Calculated properties

compound	space group	functional	remark	direct-transition absorption onset at α = 1 × 10⁴ cm⁻¹ [eV]	calculated excess of the optical onset over the energy gap [eV]	direct-transition absorption onset at α = 10 × 10⁴ cm⁻¹ [eV]	absorption coefficient at 589 nm from direct transitions [per μm]	ideal solar cell efficiency η (thickness L = 0.5 μm, direct absorption) [%]
C24H34N2O12	P-1	r2SCAN+rVV10 shifted to the HSE06 gap	-	3.21	0.15	4.87	0.00	1.4
ZnMnO3	R-3	r2SCAN+U shifted to the HSE06 gap	-	3.38	0.08	3.62	0.00	1.8
iron oxychloride	Pmmn	r2SCAN+U+rVV10 shifted to the HSE06 gap	-	3.28	0.35	3.46	0.00	3.1
sodium calcium rhenium nitride NaCa2ReN4	Pmn21	r2SCAN shifted to the HSE06 gap	-	3.94	0.09	3.99	0.00	0.1
C20H20I2N8	P-1	r2SCAN+rVV10 shifted to the HSE06 gap	-	3.58	0.06	4.23	0.00	0.9
At2ClLi3	Imm2	r2SCAN+rVV10 shifted to the HSE06 gap	-	4.22	0.23	5.11	0.00	0.0
CuFeAlO4	C2221	r2SCAN+U shifted to the HSE06 gap	-	3.32	0.03	3.38	0.00	1.8
C9H19BN4O5	Cc	r2SCAN+rVV10 shifted to the HSE06 gap	-	6.22	0.42	8.68	0.00	0.0
AlNaS4Si	Cmcm	r2SCAN shifted to the HSE06 gap	-	4.25	0.79	5.11	0.00	0.0
barium zinc hydride BaZn2H6	C2/m	r2SCAN shifted to the HSE06 gap	-	4.06	0.90	4.74	0.00	0.0
dysprosium gallium oxide Dy3GaO6	Cmc21	r2SCAN shifted to the HSE06 gap	4f levels left out	5.56	0.24	6.24	0.00	0.0
AgGaI4	I-4	r2SCAN shifted to the HSE06 gap+SOC	-	3.07	0.03	3.40	0.00	3.7
Ba2CuO6Te	C2/m	r2SCAN shifted to the HSE06 gap	-	3.47	0.09	4.02	0.00	1.3
cesium rubidium yttrium bromide CsRb2YBr6	P21/c	r2SCAN+rVV10 shifted to the HSE06 gap	-	5.81	0.14	5.96	0.00	0.0
rubidium neptunium oxide Rb2NpO3	Cmc21	r2SCAN shifted to the HSE06 gap	-	3.06	0.43	3.23	0.00	3.1
zinc cobalt fluoride ZnCoF4	C2/c	r2SCAN+U shifted to the HSE06 gap	-	6.05	1.12	6.85	0.00	0.0
zinc indium tin chloride ZnIn2SnCl6	P1	r2SCAN+rVV10 shifted to the HSE06 gap	-	3.18	0.10	3.27	0.00	2.8
indium niobate	Cmcm	r2SCAN shifted to the HSE06 gap	-	5.61	0.70	6.31	0.00	0.0
C6H12CaO14P2	P-1	r2SCAN+rVV10 shifted to the HSE06 gap	-	4.80	0.06	4.84	0.00	0.0
thallium mercury fluoride TlHg3F7	C2/m	r2SCAN shifted to the HSE06 gap	-	3.40	0.29	3.74	0.00	1.5
radium lead chloride RaPbCl4	P4/mmm	r2SCAN+rVV10 shifted to the HSE06 gap	-	4.71	0.49	5.79	0.00	0.0
Br5ClTl2U	I4mm	r2SCAN+rVV10 shifted to the HSE06 gap	-	3.12	0.04	5.32	0.00	0.9
HIMgS	P63mc	r2SCAN+rVV10 shifted to the HSE06 gap	-	4.72	0.42	5.10	0.00	0.0
sodium ditungstate	Cmc21	r2SCAN shifted to the HSE06 gap	-	4.39	0.80	4.61	0.00	0.0